GaAlAs2 in C2/m / SG4 / K_0 66 GPa